| Formula | Symmetry | System | Theory | Chemical isomer shift of neptunium with respect to NpAl₂ [mm/s] |
|---|---|---|---|---|
| monoclinic sodium neptunium hafnium nitride Na₃NpHf₂N₆ | No. 12 | 237Np Mössbauer spectrum | r2SCAN meta-GGA | -68 |